First-principles data

PdNiGeSi (space group Pm), Bi substituting for Ge (next to 2 Ge, 2 Ni and 4 Pd), 1 in 8 by PBE (remark: doubtful: it includes the strain energy of another functional's geometry) → ΔE_sub 1.5 eV
BaSeS (space group Cc), (010) surface, 9.9 Å film by PBE → ⟨dNN⟩ 2.561 Å, film thickness (nucleus to nucleus) 8.038 Å, shortest interatomic contact 2.262 Å
Sn₃Ge₃N₈ (space group Pm), In_Sn defect (site 2 of 3), 1 in 6 by r²SCAN (remark: doubtful: it includes the strain energy of another functional's geometry) → ΔE_sub 1.6 eV
orthorhombic As, neutral Va_As defect, 24-atom cell by PBE+D3(BJ) → average outward displacement of the defect's nearest neighbors -0.428 Å, maximum host-atom displacement 0.698 Å
HfZr3Ti2N6 (space group P-3m1), neutral Ti vacancy, 48-atom cell, from the pure elements by RPBE (remark: doubtful: it includes the strain energy of another functional's geometry) → E_f 3.1 eV
KF (001) (space group Fm3̄m), 16.0 Å film by PBEsol → surface energy per unit area 0.2 J m⁻²
SnCdSb₂ (space group R3m), Se_Sb defect (next to 1 Cd and 3 Sn), 1 in 14 by PBEsol → density of states within about 0.4 eV of the Fermi energy 0.286 states/eV per atom
ZnCdTe₂ (112̄0) (space group R3m), 4.5 Å film by PBE → surface energy per unit area 0.2 J m⁻²
ZnLi₂Si₃ (space group P3m1) by PBE → calculated Eg 0.0 eV
GaAl5Sb6 (space group P3m1), neutral Sb interstitial, 36-atom cell, from the pure elements by PET-OMat-S (machine-learned potential) → E_f 2.9 eV
KCoNiIn9 (space group P-6m2) by LDA → calculated Eg 0.0 eV
cubic SrTiO3 (space group Pm-3m) by HSE06 → calculated maximum gap around the Fermi energy 3.241 eV, calculated electronic gap between occupied and empty levels 3.241 eV; vs measured: band gap = 3.1 eV (perovskite, indirect)
AuLiF₆ (space group R3̄), Ni_Au defect, 1 in 4 by r²SCAN (remark: doubtful) → a 4.933 Å
Sn₂GeSi (space group P3m1), P_Si defect (next to 1 Ge and 3 Sn), 1 in 8 by r²SCAN → density of states within about 0.4 eV of the Fermi energy 0.160 states/eV per atom
Sc4IrCuZn2 (space group R-3m) by r2SCAN+SOC (remark: doubtful: the average over energy may be far from the value at the Fermi level itself, and can even change the other way) → density of states within about 0.4 eV of the Fermi energy 0.566 states/eV per atom
1T-SnSe₂, isolated sheet, 1 layer by HSE06@PBE → ionization potential (IP) 6.4 eV